DFT results

CrAs2 (C2/m), (100) surface plane, 3.8 Å thick | rev-vdW-DF2+SOC | magnetic moment: 0.64 μB per atom
Mg2MnSe3 (Imm2), (100) surface plane, 8.4 Å thick | optPBE-vdW (remark: not the ground state) | magnetic moment: 0.83 μB per atom
Pu4SO3F4 (I-42m) | PBEsol+U | magnetic moment: 1.67 μB per atom
Cu2Ge3O8 (C2/m), (110) surface plane, 9.7 Å thick | HSE06 (remark: not the ground state; doubtful: two programs disagree under PBEsol) | magnetic moment: 0.15 μB per atom